First-principles data

crystal	symmetry	system	functional	remark	result
Ca₄S₃Se	Pm3̄m, no. 221	-	HSE06+BSE	-	n at 589 nm including e–h interaction 2.486
HfTa₂N	P4/nmm, no. 129	-	r2SCAN	without LO-TO splitting	maximum zone-center phonon frequency (no LO-TO splitting) 554 cm-1
Sn4Ge3Pb3	R3m	-	vdW-DF3-opt1	-	density of states within about 0.4 eV of the Fermi energy 0.189 states/eV per atom
CdSiBi2	I-42d	+2% uniaxial strain along [100], other dimensions held	MS2	-	calculated bandgap 0.00 eV
Cd₂Mg₃ZnS₂Se₄	P1, no. 1	-	r²SCAN+D4	-	directionally averaged hole effective mass (harmonic mean) 0.463 m_e; energy of mixing ΔE_mix (reference states: CdZn₂SSe₂ and CdMg₂SSe₂, both in space group Imm2) 4.804 meV/atom
Sc₂Pd₃Pt	R3̄m, no. 166	-	LAK	doubtful: it includes the strain energy of another functional's geometry	enthalpy of formation -0.66 eV per atom
TaW₅	P1̄, no. 2	-	r²SCAN+D3(BJ)+SOC	-	density of states within about 0.4 eV of the Fermi energy 0.335 states/eV per atom
ScC2	P6/mmm	-	LDA	-	density of states within about 0.2 eV of the Fermi energy 0.340 states/eV per atom; ⟨vF⟩ 6.450 10⁵ m/s
AuAs	P3̄m1, no. 164	-	rMS-RPBEl	-	enthalpy of formation -0.01 eV per atom
TiPt2	I4/mmm	-	LDA (VWN)	-	density of states within about 0.2 eV of the Fermi energy 0.759 states/eV per atom; ⟨vF⟩ 2.901 10⁵ m/s
SrGeF6	Fm-3m	-	PET-MAD-S 1.6 (machine-learned potential)	without LO-TO splitting	maximum zone-center phonon frequency (no LO-TO splitting) 656 cm-1
SrY₂Al₉	R3̄m, no. 166	-	TM	-	atomic volume 19.8 A^3/atom
InAl₃P₄	P3m1, no. 156	-	r2SCAN	without LO-TO splitting	maximum zone-center phonon frequency (no LO-TO splitting) 462 cm-1
TaMo₂N	Cmmm, no. 65	-	HSE06	without LO-TO splitting	maximum zone-center phonon frequency (no LO-TO splitting) 647 cm-1
Cs3ClBr2	P-3m1	-	PBEsol	-	calculated bandgap 4.43 eV
AuGaS₂	R3̄m, no. 166	-	LDA	-	stiffness matrix element C13 64.35 GPa; stiffness matrix element C33 354.0 GPa; stiffness matrix element C44 8.25 GPa; Voigt-Reuss-Hill Poisson ratio ν_VRH 0.379
TaVGe2Si2	Amm2	-	PET-MAD-S 1.6 (machine-learned potential)	-	lowest zone-centre optic mode frequency (negative when imaginary) 135.8 cm-1
HfTiAu₂	P4mm, no. 99	-	HSE12	-	density of states within about 0.2 eV of the Fermi energy 0.364 states/eV per atom; ⟨vF⟩ 6.066 10⁵ m/s
Y₆SbAs₃Se₂	C2, no. 5	-	PET-OMat-S (machine-learned potential)	-	enthalpy of formation -1.61 eV per atom
Mo2Nb2CN3	Pmm2	on the lattice of Ta2Nb2CN3	SCAN	-	density of states within about 0.2 eV of the Fermi energy 0.277 states/eV per atom
T′-phase La₂CuO₄	-	(001) plane strained biaxially by +2%	PBEsol	-	density of states within about 0.2 eV of the Fermi energy 0.189 states/eV per atom; strain energy 11.13 meV/atom; average of the two in-plane principal stresses (tension taken as positive) 6.195 GPa
BaMg₂Sb₂	I4/mmm, no. 139	-	r2SCAN	-	enthalpy of formation -0.92 eV per atom
Co₃InAl₂	P4/mmm, no. 123	-	r2SCAN	without LO-TO splitting	maximum zone-center phonon frequency (no LO-TO splitting) 405 cm-1
Rb₃NbSeTe₃	R3m, no. 160	+2.4% biaxial strain in (0001), no Poisson relaxation	PBEsol	without LO-TO splitting	maximum zone-center phonon frequency (no LO-TO splitting) 315 cm-1
TaTiMo₂Si₄	Pm, no. 6	-	PBEsol	without LO-TO splitting	maximum zone-center phonon frequency (no LO-TO splitting) 457 cm-1
PdPtAuCu₂	Cm, no. 8	external pressure of 5 GPa	PET-OMat-S (machine-learned potential)	-	atomic volume 14.2 A^3/atom
Ga₃Al₂N₃P₂	R3m, no. 160	-	HSE06	-	density of states within about 0.2 eV of the Fermi energy 0.029 states/eV per atom
ReB2-type OsB₂	-	-	HSE06	-	density of states within about 0.2 eV of the Fermi energy 0.251 states/eV per atom
TiSiC₂	R3m, no. 160	-	PBEsol	doubtful	mean high-frequency relative permittivity 14.22; long-wavelength index of refraction (isotropic average) 3.771
AgInGa₄TeS₃Se₄	Cm, no. 8	-	SevenNet-0 (machine-learned potential)	-	Hill shear modulus 13.32 GPa; Hill Young's modulus EH 34.89 GPa; max. Γ phonon freq. (computed cell) 269.6 cm-1; energy of mixing ΔE_mix (reference states: AgInGa₄S₄Se₄ and AgInGa₄Te₄Se₄, both in space group P4̄2m) -0.823 meV/atom; Voigt-Reuss-Hill Poisson ratio ν_VRH 0.310; vL (polycrystal) 3.189 km s⁻¹
Sc₂Rh₂Zn	Immm, no. 71	-	r2SCAN	-	ρ 6.946 g/cm3; nearest-neighbor distance averaged over all atoms 2.593 Å; cell parameter a 4.051 Å; unit cell dimension b 5.662 Å; unit-cell edge length c 7.527 Å; average Rh-site bond length (10 nearest neighbors) 2.755 Å
RbK₂InCl₄	P2/m, no. 10	-	HSE06	-	calculated bandgap 4.35 eV